DFT results

Q: What does HSE12 give for La2AsTe [R-3m]?
A: The calculated bandgap energy is 0.00 eV.

Task: estimate the HSE12s result for the (110) surface of ordered Ta₀.₁Nb₀.₉ [P4/mmm] (9.2 Å thick layer).
Answer: calculated bandgap energy 0.00 eV

Task: estimate the PBEsol result for the (10-10) surface of TaAgS2 [P63/mmc] (14.2 Å film).
Answer: calculated bandgap energy 0.00 eV

Q: What does PBEsol give for the (100) surface of NiNbSi₂ [P4/nmm] (7.1 Å thick layer)?
A: The calculated bandgap energy is 0.00 eV.

Task: estimate the PBEsol result for NiAlCu3 [Cm].
Answer: calculated bandgap energy 0.00 eV

Q: What does AM05 give for ordered Sr₂Si₀.₅Ge₀.₅O₄ [Pc]?
A: The calculated bandgap energy is 4.06 eV.

In the lab, bulk HgS (α (cinnabar, hexagonal), P3121) shows a band gap of 2.0 eV.
Task: estimate the HSE06 result for the (100) surface of HgS [Pmn2₁] (15.3 Å thick layer).
Answer: calculated bandgap energy 1.60 eV

Task: estimate the HSEsol result for the (001) surface of scheelite-type RbO₄I (12.9 Å thick layer).
Answer: calculated bandgap energy 4.71 eV

Q: What does HISS+SOC give for PdBaP [P6₃/mmc]?
A: The calculated bandgap energy is 0.00 eV.

Q: What does HSE06 give for VGdO₄ [I4₁/a]?
A: The calculated bandgap energy is 4.39 eV.

Q: What does PBEsol+DMFT give for ordered Sr₀.₅Ca₁.₅PdNiAs₄ [Cm]?
A: The calculated bandgap energy is 0.00 eV.

Task: estimate the HSEsol result for the (101̄0) surface of Ga₃NiSc₃Ge₂ [P6̄2m] (5.7 Å thick layer).
Answer: calculated bandgap energy 0.00 eV

Task: estimate the HSE06 result for GaSc₅Te₄ [I4/m].
Answer: calculated bandgap energy 0.00 eV

Q: What does SG4 give for the (001) surface of InI₂ [Pnna] (11.0 Å thick layer)?
A: The calculated bandgap energy is 2.20 eV.

Task: estimate the HISS result for a (001) thin film of In₂PdLa (~11 Å thick, outermost In replaced by Zn).
Answer: calculated bandgap energy 0.00 eV

Q: What does r2SCAN give for WNi4 [C2/m]?
A: The calculated bandgap energy is 0.00 eV.